First-principles data

Formula  System  Method  Remark  Initial-state term of ΔEB(Be 1s) (reference: Be on the Ga site, defect charge -1) [eV]  Be 1s XPS shift due to final-state effects (referenced to beryllium substituting for gallium in the -1 charge state) [eV]
α-gallium nitride  Zn_Ga–Beᵢ center, charge +1, atom: Be with 3 N at 1.65 to 1.75 Å, 1 Zn at 2.23 Å and 4 Ga at 2.27 to 2.61 Å, part of the defect  r2SCAN ΔSCF  such values missed their lab check, which had only other elements; functionals differ on Be's initial-state shifts  2.15  0.01